DFT results

wurtzite Al₀.₆₇Sc₀.₃₃N(0001) film sandwiched between Ti-terminated TiN(111) electrodes under short-circuit conditions, 8 cation planes thick, ordered alloy with zigzag chains of the rarer cation, rock-salt TiN strained to fit the film, abrupt single-domain model, with Sc in place of all the outermost cations at its top interface, polarized toward the top interface, planes counted from the interface that the polarization points away from
functional: r2SCAN+rVV10
remark: not checked against measurements; the electrode is strained by up to 5.6%
Bader charge averaged over the cations in cation plane 1: 2.14 e
Bader charge averaged over the cations in cation plane 2: 2.23 e
Bader charge averaged over the cations in cation plane 3: 2.23 e
Bader charge averaged over the cations in cation plane 4: 2.23 e
Bader charge averaged over the cations in cation plane 5: 2.23 e
Bader charge averaged over the cations in cation plane 6: 2.22 e